Simulation summary

We ran PBEsol on ordered Sr$_{0.5}$Ca$_{0.5}$AgO$_{2}$ in #12 and found that its energy relative to the P-1 order is 16.76 meV/atom.
When ordered Cd$_{0.75}$Hg$_{0.25}$Se in #6 (-2.4% isotropic strain within the (100) plane) is calculated with PBE0, the calculated smallest direct gap is 1.719 eV.
We ran GLLB-SC on ordered Si$_{0.5}$Sn$_{0.5}$ in #156 and found that its mean electron effective mass is 0.14 electron masses.
We ran N12 on Ag3CuF8 in R-3m and found that its volume is 12.5 Å³ per atom.
We ran MS0 on Ir1 Rh1 Sr2 Zn4 in #38 and found that its calculated band gap is 0.00 eV.
When ordered Hf$_{0.8}$Zr$_{0.2}$S$_{2}$ in #12 is calculated with HSE06+D3(BJ), the calculated band gap is 1.78 eV.
We ran SevenNet-l3i5 (machine-learned potential) on Ca2 Pb1 Sr1 Te4 in #10 and found that its lowest optical phonon at the zone centre (negative if imaginary) is 32.30 cm⁻¹.
We ran PET-OMat-S (machine-learned potential) on RbIrS2 in P63/mmc and found that its bulk modulus is 64 GPa.
We ran PET-OMat-S (machine-learned potential) on Cr5 Fe1 in #65 and found that its bulk modulus is 185 GPa.
We ran r2SCAN on Ba1 Mg3 O6 Sr2 in #5 and found that its hole mass (harmonic mean over directions) is 2.897 m_e.
We ran MACE-MPA-0 (machine-learned potential) on Ti9Hg3CN2 in P-3m1 and found that its lowest optical phonon at the zone centre (negative if imaginary) is 73.00 cm⁻¹.
When Co1 O2 Pt1 in #166 (-1.5% strain applied along the [0001] axis) is calculated with AM05, the volume is 10.0 Å³ per atom.
When ordered Sr$_{0.5}$Ca$_{0.5}$N$_{2}$ in #5 is calculated with HSE06, the density of states within about 0.2 eV of the Fermi level is 0.368 states/eV per atom.
When CuSbS in Pmn21 is calculated with MACE-MPA-0 (machine-learned potential) (remark: without LO-TO splitting), the highest zone-center phonon frequency is 269 cm⁻¹.
When Co1 Ta1 Ti1 W1 in #216 is calculated with r2SCAN, the elastic constant C44 is 87.16 GPa, the Poisson's ratio (Hill average) is 0.301, the longitudinal speed of sound in a polycrystal is 5.188 km/s, the transverse speed of sound in a polycrystal is 2.768 km/s and the elastic Debye temperature is 373.8 K.
When Li2CeN2 in P-3m1 is calculated with PBEsol, the hole mass (harmonic mean over directions) is 0.973 m_e.
When CaTiN2 in Pmmn is calculated with r2SCAN, the shear modulus (Hill average) is 59.15 GPa, the Young's modulus (Hill average) is 154.1 GPa, the Poisson's ratio (Hill average) is 0.303, the longitudinal speed of sound in a polycrystal is 7.632 km/s and the transverse speed of sound in a polycrystal is 4.060 km/s.
When a two-dimensional crystal of Cl2 Nb1 Se2 (uniaxial strain of +2% in the sheet plane, transverse to the shortest primitive vector) is calculated with HSE06, the ionization potential is 5.89 eV.
We ran HSE06 on Bi2 O2 Se3 Sr2 in #12 and found that its calculated band gap is 1.75 eV.
We ran PET-MAD-S 1.6 (machine-learned potential) on Ag4 Ba2 Cu1 Ge3 in #115 and found that its formation energy is -0.25 eV per atom.
We ran rMS-RPBEl on ordered Mg$_{0.5}$Cd$_{0.5}$S in #156 (fixed MgZnS$_{2}$ cell) and found that its calculated band gap is 2.70 eV.
When Fe2 Pd8 Pt1 in #12 is calculated with MACE-MPA-0 (machine-learned potential), the formation energy is -0.09 eV per atom.
When C$_{4}$H$_{3}$P$_{3}$ in #7 is calculated with r2SCAN+D3(BJ), the volume is 15.3 Å³ per atom.
We ran r2SCAN on Co7 Cu1 Ni2 in #156 (-3.6% uniaxial deformation along [0001], cell otherwise fixed) and found that its density of states within about 0.2 eV of the Fermi level is 0.665 states/eV per atom, its spin polarisation near the Fermi level is -61.16 %, its largest spin moment on one atom is 1.836 μB, its energy relative to the unstrained cell is 18.78 meV/atom and its uniaxial stress, positive in tension is -15.88 GPa.
When C$_{7}$H$_{4}$I$_{2}$Se in #11 (fixed C$_{7}$H$_{4}$Br$_{2}$Se cell) is calculated with PBEsol+D3(BJ) (remark: doubtful), the hole mass (harmonic mean over directions) is 1.175 m_e.
When rock-salt uranium arsenide is calculated with PBEsol, the energy relative to the Pm-3m structure is -106.1 meV/atom and the Poisson's ratio (Hill average) is 0.334.
We ran r2SCAN on calcium zirconium oxide (CaZrO$_{3}$) in #127 and found that its median energy of the optical transitions is 8.465 eV.
When Al7 Ba2 Cd1 Ir2 in #10 is calculated with MACE-MPA-0 (machine-learned potential), the shear modulus (Hill average) is 22.15 GPa, the Young's modulus (Hill average) is 59.02 GPa, the Poisson's ratio (Hill average) is 0.332, the longitudinal speed of sound in a polycrystal is 3.858 km/s, the transverse speed of sound in a polycrystal is 1.935 km/s and the elastic Debye temperature is 229.0 K.
When Co1 Fe6 Ir1 Ti8 in #139 is calculated with PET-OMat-S (machine-learned potential), the volume is 13.3 Å³ per atom.
When Mg1 Pb3 Se4 in #139 is calculated with MACE-MPA-0 (machine-learned potential), the lowest optical phonon at the zone centre (negative if imaginary) is -102.3 cm⁻¹.
When Ga7AlTe2Se6 in P3m1 is calculated with AK13, the calculated band gap is 1.63 eV.
We ran MACE-MPA-0 (machine-learned potential) on BaNdV2O5 in P4/mmm and found that its shear modulus (Hill average) is 47.20 GPa, its Young's modulus (Hill average) is 125.3 GPa, its elastic constant C11 is 201.6 GPa, its elastic constant C12 is 148.8 GPa, its elastic constant C13 is 64.59 GPa and its elastic constant C33 is 165.9 GPa.